Computed values

- orthorhombic GaAuZr₂ in No. 38, neutral vacant Ga site, at the Ga-rich extreme: r2SCAN ΔE_f 2.36 eV
- Fe2TaSi in Fm-3m: r2SCAN net spin moment 0.00 Bohr magnetons per atom